First-principles data

r²SCAN predicts that a neutral vacant oxygen site in SbB$_4$As$_3$O$_{16}$ (I$\bar{4}$, no. 82) (O-rich growth conditions) has a formation energy E$_f$ of 2.03 eV.
r²SCAN gives LiHfNiAl (F$\bar{4}$3m, no. 216) a total magnetic moment per atom of 0.00 μB per atom.
PBEsol gives Ni$_3$Al$_2$Ge$_2$ (R$\bar{3}$m, no. 166) a total magnetic moment per atom of 0.00 μB per atom.
r²SCAN predicts that Zr$_4$Pt$_4$In$_3$Te (P$\bar{4}$3m, no. 215) has a V/N of 21.8 Å^3/atom.
HSE06 with spin-orbit coupling predicts that Cu2BeGeSe4 (I-4) has an E$_g$,dir − E$_g$ (HSE06+SOC) of 0.11 eV and a HSE06 band gap reduction due to spin-orbit coupling of 0.06 eV.
a learned potential, on slabs that it relaxed and DFT didn't predicts that KNaCaTaAs$_3$ (Pnma, no. 62) has an area-weighted surface energy of the Wulff shape (MLIP-relaxed slabs, no DFT relaxation) of 0.56 J/m², a surface area share of the dominant form in the equilibrium morphology (slabs relaxed by ML potential, not DFT) of 27 %, a flatness of the equilibrium crystal shape from slabs relaxed with a machine-learning potential rather than DFT of 1.77, an equilibrium crystal shape (ECS) elongation from MLFF-relaxed slabs without DFT relaxation of 1.18 and a Wulff particle sphericity Ψ (surface slabs relaxed by a machine-learning force field, not DFT) of 0.88.
r²SCAN gives BaSr3Al8 (Pmm2) a bulk modulus K of 45 GPa.
r²SCAN gives Li2AgMn2SiTe6 (C2) a largest local moment of 4.29 Bohr magnetons, a J$_s$ of 0.29 T, a magnitude of the spin polarisation P at the Fermi energy of 100 % and an energy by which FM order is favored over the best competing order of 19 meV per magnetic atom.
HSE06 gives sulvanite-type Cu3TaS4 (P-43m) a total magnetic moment per atom of 0.00 μB per atom.
r²SCAN predicts that the (110) surface of CaRh2B2 (Fddd) has an electron work function of 4.45 eV.
r2SCAN+rVV10 predicts that Ba$_5$La$_3$Sb$_6$ (Pc, no. 7) has a surface energy of the most stable facet and termination of 0.69 J/m².
r2SCAN+rVV10 predicts that Gd3NTe3 (Pnma) (remark: the magnetic order is undecided) has a largest local moment of 6.91 Bohr magnetons, a J$_s$ of 0.42 T and an energy by which FM order is favored over the best competing order of -3 meV per magnetic atom.
r²SCAN gives Zn$_{28}$PdO$_{30}$ (P31m, no. 157) a total magnetic moment per atom of 0.00 μB per atom.
r²SCAN predicts that NiAs-type nickel(II) telluride(20$\bar{2}$1) (P6$_3$/mmc, no. 194) has an electron work function of 4.74 eV.
HSE06 predicts that Ag$_9$Cu$_3$V$_4$O$_{16}$ (P1, no. 1) has a calculated band-gap energy of 1.78 eV.
r²SCAN predicts that Cs3MoO5 (I4/mmm) has a mass density of 4.08 g/cm³, an energy above the convex hull of competing phases of 11 meV atom⁻¹ and a cohesive energy E$_c$ of 4.46 eV per atom.
r2SCAN+rVV10 predicts that La$_3$AgSb$_2$Te$_2$(20$\bar{1}$) (Cc, no. 9) (remark: may be polar) has a specific surface energy of 0.90 J/m².
r²SCAN gives strontium scandate (Cmcm, no. 63) a V/N of 12.6 Å^3/atom.
r²SCAN predicts that ZrTiN$_2$(10$\bar{1}$1) (P6$_3$/mmc, no. 194) has a specific surface energy of 2.29 J/m².
r²SCAN predicts that Ba$_4$Sr$_3$IClF$_{12}$ (P$\bar{6}$, no. 174) has a mass density of 5.03 g/cm³, an energy above the convex hull of competing phases of 49 meV atom⁻¹ and a cohesive energy E$_c$ of 5.21 eV per atom.
r²SCAN gives SrCu$_9$Al$_4$ (R$\bar{3}$m, no. 166) a heat of formation of -0.17 eV per atom.
r²SCAN predicts that the (102) surface of LiBaPd (Pnma) has a specific surface energy of 0.53 J/m².
the study of adsorption in BEEF-vdW (on RPBE's structures) gives the (0001) surface of YRh3 (R-3m) (slab: large) a standard deviation of the hydrogen adsorption energy over the BEEF-vdW ensemble of 0.06 eV, a Bayesian error estimate for the CH$_3$ adsorption energy (BEEF-vdW) of 0.12 eV and a BEEF-vdW error estimate for the adsorption energy of H relative to that of CH$_3$ of 0.07 eV.
HSE06 predicts that Tb7Cu3Te12 (P1) (remark: 4f levels left out) has a calculated E$_g$ (direct) of 1.69 eV and a calculated band gap including spin-orbit coupling of 0.65 eV.
r²SCAN gives LaThB$_4$C$_2$(11$\bar{2}$6) (R$\bar{3}$m, no. 166) a specific surface energy of 1.51 J/m².
r²SCAN gives Ta$_4$W$_{18}$AsP (P4mm, no. 99) an area-averaged γ of the equilibrium crystal shape (ECS) of 1.23 J/m², a fractional area of the dominant set of symmetry-equivalent faces on the Wulff polyhedron of 73 %, an ECS flatness of 5.32, a particle elongation (Gibbs–Wulff construction) of 1, a particle sphericity from the Wulff construction of 0.59 and a formation energy of a 5-nanometer particle of 0.175 eV per atom.
a hydrogen-like model (on r2SCAN+rVV10's band mass) predicts that interstitial H in BaAg2SiTe4 (I222) (remark: a hydrogen-like estimate) has an acceptor level above the VBM of 0.03 eV and a depth ΔE of the deepest defect level from the closer of E$_c$ and E$_v$ of 0.03 eV.
r2SCAN+rVV10 predicts that Rh$_2$Ge$_3$Te$_3$(01$\bar{1}$2) (R$\bar{3}$, no. 148) (remark: may be polar) has a specific surface energy of 1.15 J/m².
r2SCAN+rVV10 gives PbZn$_{31}$Te$_{32}$ (P$\bar{4}$m2, no. 115) a total magnetic moment per atom of 0.00 μB per atom.
r²SCAN predicts that yttrium(III) selenide (Immm, no. 71) has an E$_b$ (hydrogenic donor) of 43.4 meV, an effective donor Bohr radius a$_D$ of 11.4 angstrom and a static dielectric constant for point-charge screening of 14.4.
r²SCAN predicts that Zr$_2$CO(100) (Fd$\bar{3}$m, no. 227) (remark: on (100), with the saddle 0.20 eV below the gas) has a dissociative adsorption barrier of gas-phase NH$_3$ (r2SCAN) of 0.00 eV.
r²SCAN gives Ce$_4$CuO$_9$ (Fmmm, no. 69) a mass density of 6.97 g/cm³, an energy above the convex hull of competing phases of 47 meV atom⁻¹ and a cohesive energy E$_c$ of 6.49 eV per atom.